Simulation summary

Within r2SCAN meta-GGA, rhombohedral Hf12N13(31-42) (space group No. 148) is found to have a surface energy σ of 1.67 J m⁻².
Within r2SCAN meta-GGA, tetragonal In2SeS2(211) (space group No. 109) (remark: may be polar) is found to have a surface energy σ of 0.48 J m⁻².
orthorhombic HgZn17PdTe18(010) (space group No. 31) was studied in r2SCAN meta-GGA, where its surface energy σ equals 0.21 J m⁻².
Within r2SCAN meta-GGA, monoclinic Sr2CuPaO6(011) (space group No. 14) is found to have a surface energy σ of 1.11 J m⁻².
The (100) surface of Na6Cu7O14 (space group C2/m) was studied in r2SCAN meta-GGA, where its surface energy σ equals 0.50 J m⁻².
Within r2SCAN+rVV10, the (001) surface of LiAlTe2 (space group P-4m2) is found to have a surface energy σ of 0.45 J m⁻².
Within r2SCAN meta-GGA, tetragonal CsSc3Ru2Sn(001) (space group No. 139) is found to have a surface energy σ of 0.04 J m⁻².
Within r2SCAN meta-GGA, the (110) surface of Pb3ZrTi2O9 (space group Pmm2) is found to have a surface energy σ of 0.90 J m⁻².
The (201) surface of Au2SiS3 (space group C222) was studied in r2SCAN+rVV10, where its surface energy σ equals 0.56 J m⁻².
Within r2SCAN meta-GGA, the (10-10) surface of RuB (space group P-6m2) is found to have a surface energy σ of 2.75 J m⁻².
orthorhombic Ra6AgS5(010) (space group No. 63) was studied in r2SCAN+rVV10, where its surface energy σ equals 0.32 J m⁻².
Within r2SCAN meta-GGA, hexagonal ScW3N6(11-24) (space group No. 193) is found to have a surface energy σ of 1.31 J m⁻².
The (110) surface of Cd2P5 (space group F-43m) was studied in r2SCAN meta-GGA, where its surface energy σ equals 0.57 J m⁻².
The (001) surface of KNd2CuS4 (space group Cmcm) was studied in r2SCAN meta-GGA, where its surface energy σ equals 0.51 J m⁻².
trigonal MgScTa2N4(0001) (space group No. 164) was studied in r2SCAN meta-GGA, where its surface energy σ equals 2.61 J m⁻².
rhombohedral LiCrF6(100) (space group No. 148) was studied in r2SCAN+U, where its surface energy σ equals 0.13 J m⁻².
The (10-17) surface of LaCuO3 (space group R-3c) was studied in r2SCAN meta-GGA (remark: may be polar), where its surface energy σ equals 1.40 J m⁻².
tetragonal ZrTiBi(112) (space group No. 139) was studied in r2SCAN+rVV10, where its surface energy σ equals 1.28 J m⁻².
monoclinic Zr6Ga2C(100) (space group No. 14) was studied in r2SCAN meta-GGA, where its surface energy σ equals 1.63 J m⁻².
trigonal ScCuSb(10-13) (space group No. 156) was studied in r2SCAN meta-GGA, where its surface energy σ equals 0.96 J m⁻².
Within DFT-LDA, trigonal Au5Bi2Sb4(0001) (space group No. 164) is found to have a surface energy σ of 0.43 J m⁻².
Within r2SCAN meta-GGA, monoclinic Ti3NbGaGe7(110) (space group No. 5) is found to have a surface energy σ of 1.39 J m⁻².
orthorhombic MgRh2IrGaGe(001) (space group No. 62) was studied in r2SCAN meta-GGA, where its surface energy σ equals 1.10 J m⁻².
The (11-21) surface of ThZr2 (space group P6/mmm) was studied in r2SCAN+rVV10 (remark: perhaps lowered by a distortion), where its surface energy σ equals 1.79 J m⁻².